## Yb<sub>2</sub>Au<sub>2</sub>Pb (No. 127)
DFT (r2SCAN) results
electrons per atom (filled shells, Yb 5d): 1.9
band centre from the Fermi level (filled shells, Yb 5d): -3.42 eV
electrons per atom (filled shells, Yb 4f): 13.7
band centre from the Fermi level (filled shells, Yb 4f): -0.30 eV
electrons per atom (filled shells, Au 5d): 9.6
band centre from the Fermi level (filled shells, Au 5d): -4.95 eV

## PuZrH<sub>4</sub> (No. 123)
DFT (r2SCAN) results
states at Fermi level with spin-orbit coupling: 0.29 per eV per atom

## Mg14ZnAl (P4/mmm)
DFT (r2SCAN) results
mean Bader basin volume (Mg): 16.9 Å³
mean Bader basin volume (Zn): 47.9 Å³
mean Bader basin volume (Al): 58.6 Å³

## In<sub>4</sub>Sn<sub>2</sub>Bi<sub>5</sub> (No. 12)
r²SCAN+rVV10 results
absorption of a small sphere in water (400 to 700 nm): 11 μm²/μm³
absorption of a small sphere in water (700 to 1350 nm): 2.4 μm²/μm³

## Ba<sub>7</sub>CuAu<sub>4</sub> (No. 8)
DFT (r2SCAN) results
volume: 40.4 Å³ per atom

## Cs<sub>2</sub>(N<sub>3</sub>)Cl (No. 127)
r²SCAN + SOC results
valence spin splitting: 0.00 meV
valence spin splitting coefficient α: 0.00 eV Å
conduction spin splitting: 0.00 meV
conduction spin splitting coefficient α: 0.00 eV Å

## BaAgZn<sub>3</sub> (No. 42)
DFT (r2SCAN) results
nearest neighbours (Zn–Zn): 2.59 Å
nearest neighbours (Ag–Zn): 2.69 Å
nearest neighbours (Ba–Ag): 3.43 Å

## VRh6Pd (P4/mmm)
DFT (r2SCAN) results
width of hyperbolic range: 0.00 eV
mean interband ε2 from 800 to 2500 nm: 92

## Pd(AsF6)Cl (P1)
r²SCAN+rVV10 results
volume: 13.9 Å³ per atom

## PdPt<sub>9</sub>Al<sub>2</sub> (No. 123)
DFT (r2SCAN) results
resistivity times mean free path along worst axis: 13.5 ×10⁻¹⁶ Ω m²

## VNi<sub>6</sub>Pt<sub>5</sub> (No. 71)
r²SCAN + SOC results
orbital moments (spins along b, V): 0.005 μB
orbital moments (spins along c, V): 0.012 μB

## Sc4Pt5Zn (P4/mmm)
DFT (r2SCAN) results
interband ε2 (0.5 eV): 44
interband ε2 (0.75 eV): 34
interband ε2 (1 eV): 21
interband ε2 (1.25 eV): 13
interband ε2 (1.5 eV): 11
interband ε2 (2 eV): 8.3

## HfZrAs2S2 (Imm2)
DFT (r2SCAN) results
interband ε2 (3 eV): 13
interband ε2 (5 eV): 11

## Li<sub>2</sub>Pb<sub>3</sub>PuS<sub>6</sub> (No. 12)
DFT (r2SCAN) results
mean Bader basin volume (Li): 4.2 Å³
mean Bader basin volume (Pb): 24.0 Å³
mean Bader basin volume (Pu): 18.9 Å³
mean Bader basin volume (S): 30.6 Å³

## Sr2Rh5Sn4 (Fmmm)
DFT (r2SCAN) results
calculated band gap with spin-orbit coupling: 0.00 eV

## Ag<sub>2</sub>HPO<sub>4</sub> (No. 151)
DFT (r2SCAN) results
field gradient Vzz (H): 0.55 ×10²¹ V/m²
field gradient's asymmetry (H): 0.15
quadrupole coupling size (H): 0.038 MHz
highest NQR line (H): 0.030 MHz
field gradient Vzz (P): 1.00 ×10²¹ V/m²
field gradient's asymmetry (P): 0.63

## YO2 (P-1)
hybrid DFT (HSE06) results
calculated band gap: 2.44 eV

## PdCuAg<sub>4</sub> (No. 12)
DFT (r2SCAN) results
mean Bader basin volume (Pd): 17.1 Å³
mean Bader basin volume (Cu): 13.1 Å³
mean Bader basin volume (Ag): 16.3 Å³

## PtSnSe (No. 29)
DFT (r2SCAN) results
electrons per atom (filled shells, Pt 5d): 8.8
band centre from the valence band top (filled shells, Pt 5d): -3.39 eV
electrons per atom (filled shells, Sn 5s): 1.5
band centre from the valence band top (filled shells, Sn 5s): -7.18 eV
electrons per atom (filled shells, Sn 5p): 2.3
band centre from the valence band top (filled shells, Sn 5p): -3.37 eV

## Zr<sub>2</sub>Nb (No. 12)
DFT (r2SCAN) results
unscreened plasma energy of free electrons: 4.03 eV
least unscreened plasma energy over polarisations: 3.62 eV
lowest plasmon: 17.61 eV
plasmonic quality −ε1/ε2 at 633 nm: 0.25
sunlight absorbed by an opaque piece: 35 %
daylight through a 10 nm film: 25 %

## Zr10RhSb5 (I422)
DFT (r2SCAN) results
width of hyperbolic range: 0.00 eV
mean interband ε2 from 800 to 2500 nm: 45

## Sr<sub>5</sub>(PO<sub>4</sub>)<sub>3</sub>F (No. 176)
DFT (r2SCAN) results
elastic constant (C11): 138 GPa
elastic constant (C12): 53.6 GPa
elastic constant (C13): 52.2 GPa
elastic constant (C33): 161 GPa
elastic constant (C44): 40.1 GPa

## MgPdAg (No. 8)
DFT (r2SCAN) results
states at the Fermi level: 0.23 per eV per atom

## NiPd<sub>2</sub>Sn<sub>8</sub> (No. 2), 119Sn Mössbauer spectrum
DFT (r2SCAN) results
mean isomer shift against CaSnO3 or SnO2: 2.39 mm/s

## Tl<sub>2</sub>BiU<sub>3</sub>O<sub>12</sub> (No. 166)
DFT (r2SCAN) results
electron density of states mass: 2.9 m_e
effective density of conduction states at 300 K: 1.3e+20 per cm³
distance to the next conduction band of its spin: 0.98 eV
distance to the conduction bottom of the other spin: 0.99 eV
hole mass: 13 m_e
hole density of states mass: 9.2 m_e

## Ba<sub>2</sub>CmF<sub>8</sub> (No. 12)
DFT (r2SCAN) results
net moment: 6 μB per formula unit
magnetisation: 0.41 T

## BaMg<sub>4</sub>In<sub>2</sub> (No. 136)
DFT (r2SCAN) results
resistivity times mean free path along worst axis: 22.0 ×10⁻¹⁶ Ω m²

## CrOF (P21/c)
r²SCAN+U results
mean Bader basin volume (Cr): 7.9 Å³
mean Bader basin volume (O): 11.9 Å³
mean Bader basin volume (F): 11.5 Å³

## Bi<sub>3</sub>SbTe<sub>6</sub> (No. 11)
r²SCAN+rVV10 results
gap slope with pressure: 25.2 meV/GPa
calculated gap slope with log volume: -0.65 eV
calculated least direct gap slope with log volume: -0.19 eV
hydrostatic bulk modulus: 25.6 GPa

## TiCuGe<sub>2</sub> (No. 129)
DFT (r2SCAN) results
field gradient Vzz (Ti): -0.53 ×10²¹ V/m²
field gradient's asymmetry (Ti): 0.00
quadrupole coupling size (Ti): 3.18 MHz
highest NQR line (Ti): 0.682 MHz
field gradient Vzz (Cu): 1.09 ×10²¹ V/m²
field gradient's asymmetry (Cu): 0.00

## CuZn<sub>4</sub>(TeO<sub>3</sub>)<sub>4</sub>Cl<sub>2</sub> (No. 2)
r²SCAN+U results
mean spins with what they induce (Cu): 1 μB

## AsSe<sub>2</sub> (No. 12)
r²SCAN+rVV10 shifted to the HSE06 gap results
refractive index at long wavelengths: 3.70
electronic permittivity: 13.7
refractive index at 589 nm: 4.66
birefringence at long wavelengths: 1.096
birefringence at 589 nm: 1.894
onset of direct absorption at 1 per μm: 1.58 eV